Calculated properties

formula, space group, case, theory, result
InBP2, -, "(11-20) film, about 7 Å thick (on the ordered crystal's own axes), with N for the outermost P", LDA, conduction band minimum below the vacuum level 4.15 eV
orthorhombic Ag3 In4, Amm2, -, PBEsol, formation enthalpy -0.01 eV per atom
Fe4SeTe3, Fmm2, -, PBEsol, DOS near E_F (about ±0.4 eV) 0.782 states/eV per atom; spin polarization around the Fermi energy 0.41 %; largest local magnetic moment (spin contribution) 1.806 Bohr magnetons
monoclinic ordered Sn0.2Ge0.8Te(010) surface, Cm, t_film = 8.4 Å, HSEsol, theoretical smallest direct gap 1.059 eV